crystal; symmetry; theory; frequency of the lowest Γ-point optical mode (negative values denote imaginary frequencies) [cm-1]
marcasite-type RuP₂; #58; DFT-PBE; 189.3